Computed values

TM gives Ba3AsClBr2 (space group P4/mmm) an effective mass of electrons of 0.39 mₑ.
LDA predicts that WPt₃Se₈ (space group C2/m, no. 12) has a N(E) within ~0.4 eV of E_F of 0.392 states/eV per atom.
PBEsol gives WCo₃Al₂ (space group P4/mmm, no. 123) an E_f of -0.42 eV per atom.
HSE06 gives MgZr8 (space group P6/mmm) a N(E) within ~0.2 eV of E_F of 0.705 states/eV per atom.
HSE06 predicts that HMnOBr (space group Cmc2₁, no. 36) has a total magnetic moment per atom of 0.00 μB/atom.
r²SCAN+D3(BJ)-ATM gives monoclinic Pt₃Si (-2% biaxial strain in the (100) plane) a N(E) within ~0.2 eV of E_F of 0.211 states/eV per atom, a total energy per atom referenced to zero strain of 11.80 meV atom⁻¹ and a mean biaxial stress (tension positive) of -6.260 GPa.
BEEF-vdW predicts that KLaI₄ (space group P4/mmm, no. 123) has a Θ_D (elastic) of 120.6 K.
PET-OMat-S (machine-learned potential) predicts that NiRhAl₄ (space group P3m1, no. 156) has an elastic stiffness constant C44 of 55.19 GPa, a Poisson's ratio (Voigt–Reuss–Hill average) of 0.292, a longitudinal sound speed in the polycrystalline material of 6.115 km s⁻¹, an aggregate shear-wave velocity V_S of 3.315 km s⁻¹ and a Θ_D (elastic) of 452.3 K.
MACE-MPA-0 (machine-learned potential) gives ordered Ta₀.₂₅Nb₀.₇₅N (space group Cm, no. 8) an arithmetic mean of the Voigt and Reuss shear moduli of 156.6 GPa, an aggregate Young's modulus Y (VRH) of 409.1 GPa, a Poisson's ratio (Voigt–Reuss–Hill average) of 0.306, a longitudinal sound speed in the polycrystalline material of 7.577 km s⁻¹, an aggregate shear-wave velocity V_S of 4.008 km s⁻¹ and a Θ_D (elastic) of 600.2 K.
HSE06+D3 gives Cd3SiS2F6 (space group P-3m1) (on the lattice of Hg3SiS2F6) a calculated smallest direct gap of 4.501 eV.
r²SCAN gives Hg2SnS2Te (space group I4/mmm) a N(E) within ~0.2 eV of E_F of 0.247 states/eV per atom.
r²SCAN gives Ta₃W₂CN₄ (space group P3m1, no. 156) (on the lattice of Ta3Zr2CN4) a bulk modulus B of 258 GPa.